First-principles data

When silver substituting for tungsten (AgW) in scheelite-type barium tungstate (substituted fraction x = 1/4) is calculated with PBEsol, the net spin magnetic moment per cell is 3 μ_B and the largest atomic spin magnetic moment is 0.548 μ_B.